{"compound": "rock-salt PbSe", "space_group": "Fm-3m", "system": "(110) surface, 17.4 Å film", "method": "PBE", "ionization energy [eV]": 4.46}
{"compound": "MgSe₂Sr (110) surface", "space_group": "P4/mmm", "system": "11.8 Å thick film", "method": "PBEsol", "E_vac − E_CBM [eV]": 3.39}
{"compound": "ordered HfSe₁.₅S₀.₅", "system": "nanosheet", "method": "PBE", "heat of formation [eV per atom]": -1.40}
{"compound": "MoS₃Se₃W₂", "system": "nanosheet", "method": "r2SCAN", "remark": "doubtful", "E_vac − E_CBM [eV]": 3.83}
{"compound": "BrCaPSr", "space_group": "P4/mmm", "method": "PET-OMAD-S+D3(BJ) (machine-learned potential)", "bulk modulus K [GPa]": 52}
{"compound": "GaHgO₄Sc (112̄0) surface", "space_group": "R3m", "system": "8.3 Å thick film", "method": "PBE", "ionization energy [eV]": 5.74}
{"compound": "AgAl₅Ta₂", "space_group": "P4/mmm", "system": "neutral V_Ag defect, 32 atoms per supercell", "method": "r2SCAN", "density of electronic states g(E) within roughly 0.4 eV on either side of the Fermi level [states/eV per atom]": 0.525}
{"compound": "RhSi", "space_group": "P21/c", "method": "PBE", "density of electronic states g(E) within roughly 0.2 eV on either side of the Fermi level [states/eV per atom]": 0.099}
{"compound": "MoSi₄Ti", "space_group": "P2/c", "method": "PBEsol", "calculated bandgap [eV]": 0.00}
{"compound": "Ge₄NbTi (110) surface", "space_group": "F222", "system": "8.7 Å thick film", "method": "PBE", "γ_surf [J/m^2]": 1.70}
{"compound": "iron (Fe)", "space_group": "Fm3̄m", "system": "(001) surface, 15.3 Å thick film", "method": "r2SCAN", "remark": "doubtful", "work function [eV]": 4.99, "experiment": "Fe (bcc, Im-3m): work function 4.68 eV (single crystal, (001) face)"}
{"compound": "rocksalt calcium sulfide (001) surface", "system": "8.5 Å thick film", "method": "HSE06", "ionization energy [eV]": 5.43}
{"compound": "monoclinic AlGaO₃ (100) surface", "system": "17.9 Å thick film", "method": "PBE", "γ_surf [J/m^2]": 0.43}
{"compound": "Al₂MgS₂Se₂", "space_group": "I4₁md", "system": "neutral V_Al defect, pure-element reservoirs, 28-atom supercell", "method": "PBE", "remark": "doubtful: it includes the strain energy of another functional's geometry", "ΔEf [eV]": 5.22}
{"compound": "BrPTi₂ (112̄0) surface", "space_group": "P6̄m2", "system": "8.4 Å thick film", "method": "PBE", "mean nearest-neighbour (NN) spacing [Å]": 2.453, "height difference between the highest and lowest nuclei in the film [Å]": 8.785, "minimum atomic pair distance r_min [Å]": 2.392}
{"compound": "ZrRu2", "space_group": "P63/mmc", "system": "(10-10) surface, 13.3 Å film", "method": "r2SCAN", "density of electronic states g(E) within roughly 0.2 eV on either side of the Fermi level [states/eV per atom]": 1.212}
{"compound": "HfN₆Ti₄Zr", "space_group": "C2", "method": "PBEsol", "density of electronic states g(E) within roughly 0.4 eV on either side of the Fermi level [states/eV per atom]": 0.407, "ΔH_mix relative to HfTi₂N₃ (C2/c) and ZrTi₂N₃ (C2/c) [meV/atom]": -0.087}
{"compound": "ordered WGe₀.₅Si₁.₅", "system": "film, in (010) orientation,, approximately 12 Å in thickness, {110}-oriented in the parent tetragonal frame, platinum in place of the outermost germanium", "method": "PBE", "work function [eV]": 4.74}
{"compound": "TaTe₄W", "space_group": "P6̄m2", "method": "optB88-vdW", "heat of formation [eV per atom]": -0.13}
{"compound": "Te3Se5", "space_group": "Pm-3m", "method": "PBEsol", "heat of formation [eV per atom]": 0.07}
{"compound": "cubic dicalcium silicide", "method": "PBE", "calculated lowest direct bandgap [eV]": 0.560, "experiment": "Ca2Si (Pnma): band gap 0.9 eV (298 K, from conductivity slope or optical absorption edge, not stated which)"}
{"compound": "TiTaSi4", "space_group": "P21/m", "system": "Bi substituting for Si (site 2 of 4), 6.25% Bi", "method": "PBEsol", "density of electronic states g(E) within roughly 0.4 eV on either side of the Fermi level [states/eV per atom]": 0.461}
{"compound": "trigonal lithium hexafluorozirconate (101̄0) surface", "system": "8.6 Å thick film", "method": "PET-MAD-S 1.6+D3(BJ) (machine-learned potential)", "γ_surf [J/m^2]": 0.50}
{"compound": "marcasite-type chromium diantimonide", "method": "LDA", "calculated bandgap [eV]": 0.00, "experiment": "band gap 0.16 eV (300 to 550 K, thermal gap, resistivity versus temperature)"}